{"formula": "Rh", "sg": "Fm-3m", "case": "randomly placed Cu atoms on Rh sites, 5.8 per 100 lattice sites", "xc": "DFT-PBEsol", "shortest Cu–Cu distance [angstrom]": 2.59, "closest Cu···Rh contact [angstrom]": 2.64, "shortest Rh–Rh distance [angstrom]": 2.63}